Simulation summary

TaCl5 adsorbed on Si(100)-(2×1), with one F on each dimer atom, coverage 0.85 per nm², intact by r2SCAN+rVV10 -> d_min(Ta_ads-F_surf) 2.29 Å, largest Ta-Cl bond length change upon adsorption 0.099 Å